- HoPo (I4/mmm): LDA electronic density of states near the Fermi level (within about 0.4 eV) 4.998 states/eV per atom, largest atomic spin magnetic moment 3.319 Bohr magnetons
- CoGaGe (Pnma), -2.25% biaxial strain in the (001) plane: r2SCAN electronic density of states near the Fermi level (within about 0.4 eV) 0.546 states/eV per atom, strain-induced change in total energy 8.628 meV per atom, average of the two in-plane principal stresses (tension taken as positive) -4.784 GPa
- WMo2TaO8 (P2/m), applied [100]–[001] shear of +1.12%: PBEsol electronic density of states near the Fermi level (within about 0.4 eV) 0.416 states/eV per atom, strain-induced change in total energy 1.340 meV per atom, σ_shear 3.523 GPa
- Rh4AuMg3 (I4_1/amd): r2SCAN+rVV10 electronic density of states near the Fermi level (within about 0.4 eV) 0.808 states/eV per atom
- Ir2Cu4Al9 (P-3m1): MS-PBEl electronic density of states near the Fermi level (within about 0.4 eV) 0.201 states/eV per atom
- Sb2CrO2S3 (I4/mmm), FM: HSE06 electronic density of states near the Fermi level (within about 0.4 eV) 0.249 states/eV per atom, spin polarization P close to the Fermi level 24.30 %, largest atomic spin magnetic moment 2.892 Bohr magnetons
- SnSi6C3Ge4 (Cm), -0.75% uniaxial strain parallel to [100]: r2SCAN electronic density of states near the Fermi level (within about 0.4 eV) 0.156 states/eV per atom
- Cr6Al2GaB6 (C2/m): r2SCAN electronic density of states near the Fermi level (within about 0.4 eV) 0.588 states/eV per atom
- Zr8C4O (P-4m2), biaxially strained by +1.5% in the (001) plane, cell otherwise fixed: r2SCAN-L electronic density of states near the Fermi level (within about 0.4 eV) 0.536 states/eV per atom
- Zr6Zn7 (R-3m): TASK electronic density of states near the Fermi level (within about 0.4 eV) 0.775 states/eV per atom
- ZrNbC (P-3m1), P = 5 GPa: r2SCAN electronic density of states near the Fermi level (within about 0.4 eV) 0.642 states/eV per atom
- CoAuCu4Sn6 (P-3m1): LDA electronic density of states near the Fermi level (within about 0.4 eV) 0.448 states/eV per atom
- TiCo6Al6 (Immm), (001) in-plane biaxial strain of +1%: PBEsol electronic density of states near the Fermi level (within about 0.4 eV) 1.085 states/eV per atom, spin polarization P close to the Fermi level -34.11 %, largest atomic spin magnetic moment 0.709 Bohr magnetons, strain-induced change in total energy 2.220 meV per atom, average of the two in-plane principal stresses (tension taken as positive) 2.690 GPa
- La3Cu (Pnma), +0.75% biaxial strain in the (001) plane: PBEsol electronic density of states near the Fermi level (within about 0.4 eV) 1.309 states/eV per atom, strain-induced change in total energy 0.573 meV per atom, average of the two in-plane principal stresses (tension taken as positive) 0.435 GPa
- LaOsAl4 (Pmma): vdW-DF electronic density of states near the Fermi level (within about 0.4 eV) 0.416 states/eV per atom
- Sn3MoSe2Te6 (P3m1): TASK electronic density of states near the Fermi level (within about 0.4 eV) 0.411 states/eV per atom
- Ni4P2O9 (Pnma): PBEsol+SOC electronic density of states near the Fermi level (within about 0.4 eV) 0.474 states/eV per atom, largest atomic spin magnetic moment 1.594 Bohr magnetons, maximum absolute local orbital moment 0.158 Bohr magnetons
- TiFe6Ge4Si2 (P6/mmm): HSE12s (remark: doubtful: this method may have relaxed the cell to another structure than the given one) electronic density of states near the Fermi level (within about 0.4 eV) 0.254 states/eV per atom, largest atomic spin magnetic moment 3.213 Bohr magnetons
- Ni2BiCuIn8 (P422): r2SCAN+rVV10 electronic density of states near the Fermi level (within about 0.4 eV) 0.424 states/eV per atom
- TiWS2Se2 (P-3m1), +1% biaxial strain in the (0001) plane, other dimensions held: LDA electronic density of states near the Fermi level (within about 0.4 eV) 0.307 states/eV per atom
- ordered Hf0.5Ti0.5Tl2Al3 (I-42m): r2SCAN electronic density of states near the Fermi level (within about 0.4 eV) 0.417 states/eV per atom
- Sn5S7 (P-3m1): mBEEF electronic density of states near the Fermi level (within about 0.4 eV) 0.353 states/eV per atom
- Mg3Y3RhCuZn (P-6): GAM electronic density of states near the Fermi level (within about 0.4 eV) 0.741 states/eV per atom
- ordered ZrV3Si0.5Ge1.5 (C2): MGGAC electronic density of states near the Fermi level (within about 0.4 eV) 0.684 states/eV per atom, spin polarization P close to the Fermi level 17.73 %, largest atomic spin magnetic moment 1.371 Bohr magnetons